DFT results

r2SCAN meta-GGA gives Li15MnO8 (Pm) a density of 2.35 g/cm^3, a formation energy with respect to competing phases of 209 meV per atom and a cohesive energy of the solid of 3.80 eV atom⁻¹. r2SCAN+rVV10 predicts that Al3SbTe2Se (Pc) has a density of 4.25 g/cm^3, a formation energy with respect to competing phases of 14 meV per atom and a cohesive energy of the solid of 3.64 eV atom⁻¹. r2SCAN+U gives Ra3Mo2O9 (P63/mmc) (no spin) a density of 7.25 g/cm^3. r2SCAN meta-GGA gives Hf2Zr7TlC8Sb (R3m) a density of 8.39 g/cm^3, a cohesive energy of the solid of 7.12 eV atom⁻¹ and a density of states at the Fermi level of 0.279 per eV per atom. r2SCAN meta-GGA predicts that germanium-II has a density of 6.46 g/cm^3, a cohesive energy of the solid of 3.52 eV atom⁻¹ and a density of states at the Fermi level of 0.356 per eV per atom. In experiments on Ge (Fd-3m), the cohesive energy is 3.9 eV per atom (sublimation energy). In experiments on Ge (diamond type, Fd-3m), the density is 5.35 g/cm³. r2SCAN+rVV10 gives Ge3I4Br2 (Fdd2) a density of 4.72 g/cm^3, a formation energy with respect to competing phases of 28 meV per atom and a cohesive energy of the solid of 2.69 eV atom⁻¹. r2SCAN meta-GGA predicts that titanium(IV) oxide-II (Pbcn) has a density of 4.33 g/cm^3, a formation energy with respect to competing phases of 8 meV per atom and a cohesive energy of the solid of 6.77 eV atom⁻¹. Experiment gives it a density of 4.33 g/cm³ (columbite TiO2-II). Experiment gives TiO2 (rutile, P42/mnm) a cohesive energy of 458 kcal/mol. r2SCAN meta-GGA gives MnFe3Si4 (R3) a density of 6.25 g/cm^3, a formation energy with respect to competing phases of 26 meV per atom, a cohesive energy of the solid of 4.77 eV atom⁻¹ and a density of states at the Fermi level of 0.53 per eV per atom. r2SCAN meta-GGA gives Sc8Si5 (I4/mcm) a density of 3.27 g/cm^3, a formation energy with respect to competing phases of 61 meV per atom, a cohesive energy of the solid of 5.02 eV atom⁻¹ and a density of states at the Fermi level of 0.91 per eV per atom. r2SCAN meta-GGA gives L12 ScPt3 (Pm-3m) (no spin) a density of 16.63 g/cm^3, a cohesive energy of the solid of 6.39 eV atom⁻¹ and a density of states at the Fermi level of 0.733 per eV per atom. r2SCAN meta-GGA predicts that Dion–Jacobson phase CsSr2Nb3O10 has a density of 5.17 g/cm^3, a formation energy with respect to competing phases of -13 meV per atom and a cohesive energy of the solid of 6.32 eV atom⁻¹. r2SCAN+U+rVV10 gives Ca2Ni3O8 (R-3m) a density of 4.44 g/cm^3 and a formation energy with respect to competing phases of 70 meV per atom. SCAN predicts that Mg2SeS (Pmmn) has a density of 2.94 g/cm^3. r2SCAN+rVV10 gives Ag2CdGeTe3Se (Cm) a density of 5.94 g/cm^3, a formation energy with respect to competing phases of 26 meV per atom and a cohesive energy of the solid of 2.93 eV atom⁻¹. LAK gives BaCaMgP2 (Cmc2_1) a density of 3.27 g/cm^3 and a formation energy with respect to competing phases of -10 meV per atom. r2SCAN meta-GGA predicts that PaPt3 (Pm-3m) has a density of 18.73 g/cm^3, a formation energy with respect to competing phases of 176 meV per atom, a cohesive energy of the solid of 6.77 eV atom⁻¹ and a density of states at the Fermi level of 1.45 per eV per atom.